Simulation summary

| compound | space group | functional | average volume per atom [Å^3/atom] |
|---|---|---|---|
| PbCd2SSe2 | P3m1 | GGA-PBEsol | 23.2 |
| Ag7Al3 | C2/m | GGA-PBEsol | 16.1 |